Simulation summary

orthorhombic SnCdPtCa (Amm2), -3% biaxial strain in the (010) plane | PBEsol | elastic strain energy 16.80 meV atom⁻¹ | mean in-plane stress (negative in compression) -4.178 GPa
orthorhombic Ir2RuWO8 (Cmmm), +0.5% biaxial strain in the (010) plane | PET-OMat-S (machine-learned potential) | elastic strain energy 1.018 meV atom⁻¹ | mean in-plane stress (negative in compression) 2.929 GPa
SnSb2Se2Te2, sheet, +1.6% uniaxial strain along a shortest lattice vector | PBE | elastic strain energy 1.151 meV atom⁻¹ | uniaxial membrane stress (negative in compression) 1.192 N/m
SnSi3CGe3 (Cm), +2.4% uniaxial strain along [001], other dimensions held | GFN1-xTB (tight binding) | elastic strain energy 5.255 meV atom⁻¹ | applied uniaxial stress (σ > 0 for tension) 3.334 GPa
cubic perovskite MoBaO3, +2% biaxial strain in the (110) plane, other dimensions held | MACE-MPA-0 (machine-learned potential) | elastic strain energy 10.51 meV atom⁻¹ | mean in-plane stress (negative in compression) 5.701 GPa
monoclinic ZnMgO2 (Pm), +1.5% shear strain between [001] and [010] | MACE-MPA-0 (machine-learned potential) | elastic strain energy 0.337 meV atom⁻¹ | τ 0.586 GPa
zinc-blende CdS (F-43m), +0.75% uniaxial strain along [111] | RPBE | elastic strain energy 0.303 meV atom⁻¹ | applied uniaxial stress (σ > 0 for tension) 0.489 GPa
AgAlPt3O8 (R3m), +2% biaxial strain in the (0001) plane | PBEsol | elastic strain energy 8.353 meV atom⁻¹ | mean in-plane stress (negative in compression) 5.884 GPa